{"compound": "NdNiB5O10", "space_group": "P21/c", "method": "r²SCAN+U", "conduction-band effective mass along b [mₑ]": 36}
{"compound": "BaTiIr", "space_group": "P4/nmm", "method": "DFT-r2SCAN", "resistivity × MFP, worst axis [×10⁻¹⁶ Ω m²]": 109}